First-principles data

Q: What does DFT (PBE) give for rhombohedral In₂TeS (space group R3̄m)?
A: The near-Fermi-level density of states (DOS, window half-width ≈ 0.2 eV) is 0.518 states/eV per atom and the average Fermi velocity is 6.906 10⁵ m/s.

Task: estimate the DFT (PBE) result for tetragonal Ba₂Sc₂MnO₆ (space group I4/mmm).
Answer: net magnetic moment μ 0.4 Bohr magnetons per atom

Q: What does revPBE give for cubic RbPbI3 (space group Pm-3m)?
A: The hole effective mass (harmonic mean over directions) is 0.178 m_0, the G_Hill is 5.77 GPa, the modulus of elasticity (Hill average) is 15.05 GPa, the elastic stiffness constant C11 is 29.57 GPa and the elastic stiffness constant C12 is 4.44 GPa.

Q: What does PBE+D3(BJ) give for rhombohedral Hf₂ZrS₆ (space group R3̄)?
A: The mean atomic volume is 22 Å3/atom.

Task: estimate the DFT (PBE) result for monoclinic Ti₅SnN₆ (space group C2/m) (+4.5% biaxial strain in the (001) plane).
Answer: mean atomic volume 11 Å3/atom

Task: estimate the DFT (PBE) result for orthorhombic Pd₂InBi (space group Pmn2₁).
Answer: near-Fermi-level density of states (DOS, window half-width ≈ 0.2 eV) 0.439 states/eV per atom

Task: estimate the DFT (PBEsol) result for tetragonal SiGe (space group I4̄m2) (-1.6% biaxial strain in the (001) plane).
Answer: strain-induced change in total energy 5.447 meV per atom and average of the two in-plane principal stresses (tension taken as positive) -2.542 GPa

Q: What does SevenNet-l3i5 (machine-learned potential) give for cubic Y₃TiN₄ (space group Pm3̄m) (remark: without LO-TO splitting)?
A: The highest phonon wavenumber at q = 0 (without LO–TO splitting) is 465 cm-1.